Computed values

Compound & Symmetry & Theory & Flat-surface absorptance averaged over the solar spectrum [%] & LSPR quality factor −ε′/ε″ (λ = 633 nm) & Spectral reflectance at 633 nm [%] & Light transmittance τ$_v$ of a layer of thickness 10 nm under daylight illumination [%] & Difference in %R between polarizations (λ = 633 nm) [points] & avg. imaginary dielectric constant from band-to-band transitions (800–2500 nm) \\
\hline
trigonal Ga$_3$NiY$_2$ & #156 & r²SCAN & 44 & 0.00 & 58 & 23 & 11 & 35.3 \\